- amorphous InGaZnO4 of low density (4.75 g/cm³), O atom (bonded to 2 In and 1 Ga at 1.83 to 2.13 Å), defect-free, quenched sample 1: LAK on r2SCAN geometries (remark: such values missed their lab check; a learned potential made the glass) ¹⁷O QCC (C_Q) 5.44 MHz